Calculated properties

r2SCAN+rVV10 run on initially bare m-HfO2(-111) after adsorption of 6.9 HCl/nm², 1.31 nm² cell (remark: a rebuilt layer, which a real surface needn't reach; from a provisional projection) finished: back-bond strength as mean ICOHP before modification, Hf–O bonds that stay intact at surface Hf bonding to 1 added Cl = -4.27 eV, ⟨ICOHP⟩ of intact Hf–O backbonds, after modification, surface Hf with 1 added Cl = -4.49 eV
r2SCAN+rVV10 run on initially clean amorphous InGaZnO4 with 7.7 O atoms per nm² each replaced by 2 Cl, 1.16 nm² cell (remark: a rebuilt layer, which a real surface needn't reach; from a provisional projection; one patch of a glass that a learned potential made) finished: back-bond strength as mean ICOHP before modification, Ga–O bonds that stay intact at surface Ga bonding to 1 added Cl = -5.89 eV, ⟨ICOHP⟩ of intact Ga–O backbonds, after modification, surface Ga with 1 added Cl = -5.72 eV